Computed values

| Formula | Symmetry | Case | Method | Remark | Result |
|---|---|---|---|---|---|
| C dangling bond (backed by three Si, a C adatom over a second-layer C) with N in place of the C near the interface of SiO2 on the polar faces of 4H-SiC | - | depth 0.4 Å in a-SiO2 from interface 1, on Si-face 4H-SiC (0001) | HSE06 | one site in one model; includes a wider rearrangement of the stack; this method missed its lab check | +1/0 trap level above the valence band edge of 4H-SiC 1.22 eV; 0/-1 trap level above the valence band edge of 4H-SiC 2.08 eV |
| a-Al2O3 slab with 7.2 surface OH per nm² | - | reaction O-H* + Hf(NMe2)4 → O-Hf(NMe2)3* + HNMe2 (Hf(NMe2)4 = tetrakis(dimethylamido)hafnium) at a full inhibitor layer of acetic acid (bound by AcOH + OH* → C2H3O2* + H2O; 5.4 per nm²), less one molecule per cell,, surface cell area 1.11 nm² | rev-vdW-DF2//r2SCAN+rVV10 | not checked against measurements; one patch of a glass that a learned potential made; the reference layer relaxed to a lower form; the slab has a lower form | reaction energy including product desorption, relative to the separated reactants 0.44 eV |
| gas-phase reaction Ru(MeCp)2 → Ru(MeCp) + MeCp | - | - | a collision-limit estimate on PBE0-D3(BJ) | not checked against measurements | log10(k∞,max/s⁻¹) at 200 °C -40.5; log10(k∞,max/s⁻¹) at 300 °C -29.6; log10(k∞,max/s⁻¹) at 400 °C -22.0 |
| a-InGaZnO (In:Ga:Zn = 2:1:2) | - | O atom (bonded to 2 In and 1 Ga at 1.83 to 2.21 Å), no defects, quench #3 | HSE06 on r2SCAN geometries | such values missed their lab check; a learned potential made the glass | electric quadrupole coupling constant C_Q of the O-17 nucleus 4.71 MHz |
| antipolar orthorhombic (Pbca) HfO2 with Ba on 3.12% of the cation sites and compensating vacancies on 1.56% of the O sites | - | clamped to the polar phase's (111) plane at +2% biaxial strain, in its own lowest orientation, one quasi-random Hf31BaO63 cell | HSE06 on r2SCAN+rVV10 geometries | not checked against measurements | highest occupied state relative to that of the polar Pca2_1 film (anion alignment) -0.03 eV; conduction band minimum relative to that of the polar Pca21 film (aligned at the anions) 0.13 eV |
| N2 adsorbed on bare NiSi(010), in the setting Pnma, whose b is the shortest axis | - | coverage 0.89 per nm², intact | r2SCAN+rVV10 | the thin slab distorts; the surface is metastable, as it has a lower form | closest bonding distance of adsorbate N to surface Ni 1.87 angstrom; maximum change in N–N bond length upon adsorption 0.012 angstrom |
| the gas-phase dissociative ionization e⁻ + RuO4 → RuO3 + O⁺ + 2 e⁻ | - | - | PBE0-D3(BJ)//ωB97X-D3(BJ) | not checked against measurements | thermochemical threshold at 0 K 17.60 eV |
| tantalum arsenide | I41md | free-standing [100] NW (diameter 1.64 nm), 42-atom Ta21As21 repeat unit, axial transport at 300 K | PBEsol on rescaled r2SCAN geometries | not checked against measurements; partly reconstructed from the ideal cut; functionals differ widely on its moments; its moments gain little, and may vanish with more k-points; the k-mesh may miscount a channel | ballistic conductance at E − EF = -0.2 eV 4.89 G₀; ballistic conductance at E − EF = -0.1 eV 4.37 G₀; ballistic conductance at E − EF = +0.1 eV 4.46 G₀; ballistic conductance at E − EF = +0.2 eV 4.64 G₀ |
| gaseous As(OH) | - | name: hydroxoarsenic | PBE0-D3(BJ)//ωB97X-D3(BJ) | not checked against measurements | vertical ionisation energy (VIE) 8.63 eV; adiabatic IE 8.47 eV; vertical electron affinity 0.64 eV; electron affinity (adiabatic) 0.75 eV; vertical detachment energy of the anion 0.84 eV |
| buckled-dimer Si0.5Ge0.5(100)p(2×2) surface without adsorbates | - | C atom (in C2H5; bonded to 3 H and C) of reacted AlEt3 (split into C4H10Al (on Ge) and C2H5 (on Si)), 0.82 nm⁻² coverage | HSE06 ΔSCF on r2SCAN+rVV10 geometries | not checked against measurements; one random arrangement of the alloy; other products may be lower | shift in carbon 1s binding energy from that of carbon bonded to 3 H and one C in the gas-phase AlEt3 monomer -1.01 eV |
| isolated neutral Mg–K atom pair | - | lowest state found, E(AB) − E(A) − E(B) | scalar-relativistic r2SCAN | not checked against measurements | interaction energy at a separation of 2.6 Å 0.987 eV; interaction energy at a separation of 2.8 Å 0.514 eV; interaction energy at a separation of 3 Å 0.199 eV; interaction energy at a separation of 3.25 Å -0.035 eV; interaction energy at a separation of 3.5 Å -0.151 eV |
| aqueous conversion of [CeCl(H2O)7]²⁺ (dodecahedral, doublet) to [CeCl(H2O)6]²⁺ (capped trigonal prismatic, doublet) | - | balanced with H2O(l) | PBE0-D3(BJ)/SMD//B3LYP-D4 with no outer waters | not checked against measurements | Gibbs energy change under standard-state conditions at 25 °C 5.6 kJ mol⁻¹ |
| amorphous Zn2SiO4 | - | reaction Si-O + H2O → Si-OH + H-O of one molecule with one Si-O bond, at one 1.65 Å bond picked as typical, with the attacked Si bonded to 4 O, and the leaving O to 1 Si and 2 Zn at angles of 117° and 134° to the bond | r2SCAN+rVV10 | barely checked against measurements; a learned potential made the glass; other bonds change too; probably about 0.2 eV too low, to judge by coupled cluster on molecules; the search is unsure in glasses with a metal; the highest of 2 saddles; includes the molecule's move from another atom, where it may react more easily | E_act with respect to the molecule's most favorable state next to the bond 2.16 eV |
| magnesium oxide | Fm-3m | fully relaxed (110)[001] shear deformation | r²SCAN | - | G (small strain) 159 GPa |
| a-InGaZnO (In:Ga:Zn = 4:2:3) | - | O atom (bonded to 2 In and 2 Zn; 2.40 Å from the defect) at an O vacancy (charge +2; the missing O was bonded to 2 In, 1 Ga and 1 Zn; nearest metals Ga at 2.1 Å, In at 2.4 Å, In at 2.5 Å, Zn at 2.7 Å and In at 3.0 Å) | LAK on r2SCAN geometries | such values missed their lab check; a learned potential made the glass | electric quadrupole coupling constant C_Q of the O-17 nucleus -1.79 MHz |
| silicon | - | gold at an interstitial site (Au_i) | DD-RSH-CAM | - | d_min(Au–Si), q = +1 2.42 angstrom; d_min(Au–Si), q = 0 2.43 angstrom |
| Cu3Al | Pmmn | migration of a lattice Cu atom into a neighboring V_Cu site, jump between Cu Wyckoff positions from 2b to 4e, length 2.57 Å, fractional displacement (0, -0.25, 0.5), lattice parameter a smaller than b | r²SCAN | not checked against measurements | saddle-point energy relative to the initial state 0.69 eV; energy barrier for the reverse jump 0.75 eV |
| a shorted capacitor of tetragonal (P4mm) BaTiO3 (001) between RuO2-ended SrRuO3(001) electrodes | - | 17 cation planes thick, ending in BaO, at -1% biaxial strain, cubic perovskite SrRuO3 strained to fit the film, abrupt single-domain model | r2SCAN+rVV10 | not checked against measurements; sensitive to spin; a band edge is near the Fermi level in r2SCAN+rVV10, so carriers may spill into the film | electric displacement at the centre of the film 26.5 μC/cm² |
| zinc-blende ZnSe | F-43m | C on Zn's site | r²SCAN | this charge state isn't settled | d_min(C–Se), q = +1 2.00 angstrom; off-center displacement of C (charge state +1) 0.38 angstrom; d_min(C–Se), q = -1 1.92 angstrom; off-center displacement of C (charge state -1) 1.75 angstrom; d_min(C–Se), q = -3 1.88 angstrom; off-center displacement of C (charge state -3) 2.76 angstrom |
| gas-phase reaction GeMe3(OMe) → GeMe3 + OMe | - | - | a collision-limit estimate on ωB97M(2)//PBE0-D3(BJ) | not checked against measurements | log10(k∞,max/s⁻¹) at 200 °C -25.2; log10(k∞,max/s⁻¹) at 300 °C -17.5; log10(k∞,max/s⁻¹) at 400 °C -12.2 |
| a-InGaZnO4 (cooling rate 3 K/ps) | - | Ga atom (bonded to 4 O; 2.44 Å from the defect) at an O vacancy holding two H (charge 0; as two H on metals; the missing O was bonded to 3 Ga; nearest metals Ga at 1.6 Å, Ga at 2.1 Å, Ga at 2.8 Å, Ga at 2.9 Å and Zn at 3.3 Å) | r²SCAN | not checked against measurements; a learned potential made the glass; includes a lasting rearrangement of the glass; with the core hole its sign may differ | initial-state gallium 1s core-electron binding energy minus its mean value in the film without defects -0.05 eV; Ga 1s binding energy shift in the initial-state approximation, relative to the same atom without the defect -0.10 eV |
| Ni2Si | Pnma | P on Ni's site, the 4c Ni site whose nearest neighbor is Si at 2.29 Å | RPBE | not checked against measurements | E_f − E_f,min for P sites, Ni-rich limit bounded by zero native defect formation energy 3.57 eV; E_f − E_f,min for P sites, Si-rich limit bounded by zero native defect formation energy 0.50 eV; ΔEf relative to the most stable P site (midpoint chemical potentials) 2.03 eV |
| Mo(NH3)(CO)4/β-Mo2N(001) (mixed Mo/N termination) | - | - | optB88-vdW//rev-vdW-DF2 | the same calculation in rev-vdW-DF2 missed its lab check | ΔE_form, energy zero set by solid Mo and CH4, H2O, NH3 and H2 gases 3.07 eV |
| gaseous GaCl2Br | - | name: bromodichlorogallium | ωB97M-V without VV10//ωB97X-D3(BJ) | - | dipole moment 0.36 D |
| SiMe3Cl adsorbed on hydroxylated monoclinic ZrO2(-111), with 4.5 bridging OH per nm² | - | coverage 0.75 per nm², reacted: split into SiC3H9 (on O) and Cl (on Zr), 1 Si-Cl bond opened | rev-vdW-DF2//r2SCAN+rVV10 | not checked against measurements; other products may be lower | reactive chemisorption energy, gas-phase reference (negative = exothermic) -1.68 eV |
| the reaction PH3* → PH2* + H* on Al/Rh-terminated RhAl(110) | - | - | rev-vdW-DF2 | this method missed its lab check; the saddle is mainly another motion than the bond's breaking | Ea from the adsorbed reactant 0.15 eV; ETS relative to the gas-phase reactant -1.44 eV |
| polar orthorhombic Hf0.25Zr0.75O2 with Ce substituting for 3.12% of the cations | - | fully relaxed Zr24Hf7CeO64 supercell, one special quasi-random structure | HSE06 | not checked against measurements | unit-cell edge length a 5.272 angstrom; unit-cell edge b 5.065 angstrom; cell length c 5.091 angstrom |
| TiCl4 adsorbed on TiN(111), with a full layer of F in the places of the next N | - | coverage 1.08 per nm², intact | r2SCAN+rVV10 | an idealized termination | smallest interatomic distance between non-bonded adsorbate Ti and surface F atoms 3.51 angstrom; maximum change in Ti–Cl bond length upon adsorption 0.012 angstrom |
| the reaction MoI2* → MoI* + I* on Mo(110) precovered with 6.2 O per nm² | - | 1.12 nm² cell | optB88-vdW//rev-vdW-DF2 | the same calculation in rev-vdW-DF2 missed its lab check on clean surfaces' barriers; the layer rearranges into a higher form than its reference, and a lower one may exist | Ea from the adsorbed reactant 0.41 eV; reverse activation energy relative to the separately adsorbed products 0.08 eV; ΔETS relative to the clean surface (gas-phase reference for both) 1.29 eV |
| RuCp2 adsorbed on dried amorphous SiO2, with strained, exposed Si and 1.4 free OH per nm² | - | adsorbed as the whole molecule, 0.69 per square nanometre | RPBE-D3//r2SCAN+rVV10 | the same calculation in r2SCAN+rVV10 missed its lab check; one small patch, and a learned potential made the glass; the surface is metastable, as it has a lower form | adsorption energy (negative if bound) -0.75 eV |
| an O vacancy with added 2 H near the interface of amorphous HfO2 on amorphous InGa3Zn2O8 | - | 1.4 Å into the amorphous InGa3Zn2O8 from interface 1 | HISS | one site in one model; one charge is only metastable; the glass itself may hold the carrier; the passivant doesn't stay bonded at the defect; includes a wider rearrangement of the stack; the same calculation in HSE06 missed its lab check | Fermi level above the amorphous InGa3Zn2O8 VBM at which charge states +2 and 0 have equal formation energy 4.67 eV |
| dimerized Ge(100) slab (2×1 reconstruction, one terminal H per dimer atom) | - | band of the antisymmetric C-H stretch of CH3 bonded to N (2 modes per cell) at the reacting site after the step Ge-H* + SiMe3(NMe2) → Ge-NMe2* + SiHMe3, 1.3 nm² surface cell | PBEsol | not checked against measurements; the product may have lower forms | IR intensity per cell with the field normal to the surface 7.4 km/mol |